DFT results

Th2Cu [#140], same cell size and shape as Th2Au; MACE-MPA-0 (machine-learned potential); lowest optical-branch frequency at the BZ center (negative for an imaginary mode): 33.78 cm-1
WRe [Cmmm]; SevenNet-l3i5 (machine-learned potential); lowest optical-branch frequency at the BZ center (negative for an imaginary mode): 57.99 cm-1